Computed values

## baddeleyite-type hafnium(IV) oxide, Sn-on-Hf substitution complexed with a Ta-on-Hf substitution, total magnetic moment 0 μB for q = +1 and 1 μB for q = 0, metastable configuration at q = 0
DD-r2SCAN results
remark: one charge is never the lowest (negative U); such values missed their lab check
classical (Franck-Condon) emission energy for radiative electron capture at charge +1: 0.64 eV
vertical excitation energy from the defect level to the CBM, initial charge state 0: 2.50 eV

## α-quartz silicon(IV) oxide in P3_221, Ga-on-Si substitution complexed with a P-on-Si substitution, charge +1, spin 1/2, about C1 symmetry, nucleus: Ga with 4 O at 1.75 to 1.92 Å, part of the defect, 1.92 Å from the atom with the most spin
hybrid DFT (HSE06) results
remark: HSE06, which gave the structure, may spread the hole too far; the isotropic part lacks core polarization
A_iso(⁶⁹Ga): -82.2 MHz
anisotropic part (A∥ − a_iso)/2 of the ⁶⁹Ga hyperfine interaction: 1.45 MHz

## the aqueous cleavage of the Ge-Ge bond of Ge(GeH3)3-GeH3 (a cluster model of germanium) by HF2⁻ with NH4⁺, 3 further explicit waters, etchant at 1 mol/L, its parts already together, direct path with no adduct
LC-ωPBE-D3(BJ)/SMD//B3LYP-D4 results
remark: this method missed its lab check; the change with temperature is unreliable; ωB97M-V's barriers for Ge and SiGe are far above those from measured etch rates
log10 of the reaction rate per bond in 1/s from the Eyring equation at 80 °C with the preassociated etchant complex at 1 M: -15.8

## O2 as a molecular interstitial in a low-density model of amorphous InGaZnO4 at 4.75 g/cm³, located by a void, where at net charge 0 it sits as triplet molecular O2, one end forming a 2.42 Å Zn–O bond and the other O free of metal bonds
HSE06 (relaxed in HSE06) results
remark: a learned potential made the glass; not checked against measurements, and a related check on crystals missed; one site in one model
E_CBM - E(−2/−1): 0.34 eV

## (010) β-Ga2O3 hydroxylated to 5.8 bridging and 5.8 terminal OH/nm², surface Ga atom (bonded to 4 O, and to O of the adsorbate; 1.9 Å below the adsorbate-free surface's top heavy atom) beside the adsorbed product of the step OH* + MeOH → OMe* + H2O, areal coverage of 0.73 per square nanometer
r2SCAN ΔSCF on r2SCAN+rVV10 geometries results
remark: its lab check passed, but had no case like this; the product may have lower forms
ΔEB(Ga 2p3/2) relative to the substrate line: 0.07 eV
initial-state contribution to the Ga 2p3/2 core-level shift relative to the substrate peak: -0.05 eV
ΔBE_final(Ga 2p3/2) vs. substrate peak: 0.12 eV

## substitutional Y on the Mo site with an adjacent H adatom in freestanding single-layer 2H-MoS2
hybrid DFT (HSE06) results
remark: a charge is only barely stable
maximum stable defect charge q_max: 1 e
lower limit of the stable charge-state range: -2 e

## first intermediate in the aqueous cleavage of the Si-H bond of SiH2(NH2)-H (a cluster model of hydrogen-rich nitride or polysilazane) by OH⁻, 3 further explicit waters, etchant at 1 mol/L, associative path; at this point: adduct
ωB97M-V/SMD//B3LYP-D4 results
bond order (Wiberg) of the Si–H linkage to the departing fragment: 0.78
q_IAO(central Si): 0.98 e
charge of the departing H atom in the intrinsic atomic orbital basis: -0.31 e
Si-O WBO (newly formed bond): 0.39

## zinc-blende GaAs in F-43m, Si on Ga's site next to interstitial H, charge +1, spin 1/2, about C3v symmetry, nucleus: Si with 1 H at 1.54 Å and 3 As at 2.36 Å, part of the defect, 3.4 Å from the atom with the most spin
hybrid DFT (HSE06) results
remark: this charge is never the stable one
N↑ − N↓ in the atom's Voronoi cell: 0.132 electrons
PAW-sphere s spin population of the atom: 0.027 electrons
spin-up minus spin-down p occupation in the atom's PAW sphere: 0.082 electrons
d-orbital spin population in the atom's PAW sphere: 0.001 electrons